Calculated properties

Within r2SCAN+rVV10, a freestanding (112)-oriented tetragonal ZrO₂ (P42/nmc) thin film with a thickness of 8 cation layers (indexed on a 3.6 × 3.6 × 5.2 Å cell, with 3 HCl taken up on each face per 37 Å² cell) (remark: not checked against measurements; it may have no barrier to the lower form; only metastable) is found to have an interlayer spacing between cation layers 1 and 2 (numbered from the surface, averaged over both faces) of 1.832 angstrom, an interlayer spacing between cation layers 2 and 3 (numbered from the surface, averaged over both faces) of 1.877 angstrom, an interlayer spacing between cation layers 3 and 4 (numbered from the surface, averaged over both faces) of 1.805 angstrom and an interlayer spacing between cation layers 4 and 5 (numbered from the surface, averaged over both faces) of 1.857 angstrom.